{"compound": "SrNi2Ge", "space_group": "R-3m", "method": "HISS", "DOS within ~0.2 eV of E_F [states/eV per atom]": 0.425, "mean Fermi speed [10⁵ m/s]": 7.085}
{"compound": "Ti2Ta4Nb", "space_group": "P-1, triclinic", "method": "r2SCAN", "DOS within ~0.2 eV of E_F [states/eV per atom]": 1.319}